Compound; Symmetry; System; Theory; Mean distance from C to 2 Mo neighbours (for the defect's C) [Å]; Net spin moment [μB]
molybdenite (MoS2); No. 194; substitutional C impurity at the S site next to a substitutional Ti impurity at the Mo site, 2H, expt. lattice constants, q = -1, Cs defect symmetry; r2SCAN meta-GGA; 2.006; 1